We ran DFT-r2SCAN on monoclinic MgAg5Ga6(0 1 0) (C2/m) (4.4 Å film) and found that its work function Φ is 4.6 eV.

We ran DFT-PBEsol on trigonal Nb2Ru(10-10) (P-3m1) (11.7 Å film) and found that its work function Φ is 4.0 eV.

We ran HISS on monoclinic Fe4ZnGa(1 0 0) (C2/m) (3.5 Å film) (remark: doubtful) and found that its work function Φ is 3.3 eV.

When a nanosheet of monoclinic NiTa2S6 (C2/m) (1 layer) is calculated with rVV10, the work function Φ is 5.7 eV.

We ran DFT-HSE06 on a neutral S-on-Br antisite defect in a sheet of ZrSHBr (48-atom cell) (remark: doubtful: the k-mesh, or the interpolation on it, may be too coarse) and found that its work function Φ is 7.3 eV.

We ran DFT-r2SCAN on the (001) surface of AgZn4 (C2/m) (16.5 Å film) and found that its work function Φ is 4.2 eV.

When a (100) film of HfWSi (about 10 Å thick, with Ti for the outermost Hf) is calculated with DFT-PBEsol, the work function Φ is 3.3 eV.

We ran HISS on a slab model of the (100) surface of iron digermanide (FeGe2) (about 9 Å thick, with Pb for the outermost Ge) (remark: doubtful) and found that its work function Φ is 4.0 eV.

We ran vdW-DF3-opt1 on cubic NiCuZnAl(1 1 0) (F-43m) (8.2 Å film) and found that its work function Φ is 4.9 eV.

When monoclinic K2IrO4(0 0 1) (C2/m) (11.6 Å film) is calculated with BEEF-vdW, the work function Φ is 3.4 eV.

We ran r2SCAN+rVV10 on trigonal FeCo3Pd2(10-10) (P-3m1) (6.8 Å film) and found that its work function Φ is 4.7 eV.

When rhombohedral Sc2SiSe(11-20) (R-3m) (11.3 Å film) is calculated with DFT-HSE06, the work function Φ is 4.1 eV.

We ran r2SCAN+SOC on tetragonal Rh3Si(1 0 1) (I4/mcm) (6.5 Å film) and found that its work function Φ is 4.9 eV.

We ran DFT-r2SCAN on a slab model of the (101) surface of Mg3AuAg2 (about 9 Å thick ({310} on the underlying cubic axes), with Cd for the outermost Ag) and found that its work function Φ is 3.7 eV.

When tetragonal TaNi4P2(0 0 1) (P4_2/mnm) (3.5 Å film) is calculated with DFT-r2SCAN, the work function Φ is 4.8 eV.

We ran optB88-vdW on monoclinic Pd2Au8Ag(0 0 1) (C2/m) (12.3 Å film) and found that its work function Φ is 4.9 eV.